DFT results

Formula	Space group	Method	E_f [eV atom⁻¹]
Sc2GeTe	R-3m	r2SCAN	-1.20
NbW2Al	P4/mmm	r²SCAN+SOC	0.07